At the HSE06 on r²SCAN geometries level, an O atom (bonded to 1 In, 1 Ga and 1 Zn; 3.57 Å from the defect) at interstitial H (charge +1; as a hydroxyl; nearest metals Zn at 2.3 Å, In at 2.7 Å, In at 2.7 Å, In at 2.8 Å and Zn at 3.0 Å) in amorphous InGaZnO4 generated with a cooling rate of 3 K/ps (remark: such values missed their lab check; a learned potential made the glass) shows a nuclear quadrupole coupling constant C_Q of ¹⁷O of 4.65 MHz.